Q: What does r2SCAN give for AlGeNb3Si2Zr2 (P41)?
A: The shear modulus is 109 GPa and the Young's modulus of elasticity is 269 GPa.

Task: estimate the r2SCAN+rVV10 result for SSeZr (F-43m).
Answer: average volume per atom 25 Å³/atom

Q: What does r2SCAN give for Hf3RuSi3 (Cmcm)?
A: The B0 is 181 GPa.

Task: estimate the r2SCAN result for Ag2AuGa6Li3O12 (P-31m).
Answer: density 6.97 g/cm^3, E_compound − E_competing phases 20 meV per atom and atomization energy per atom 4.50 eV per atom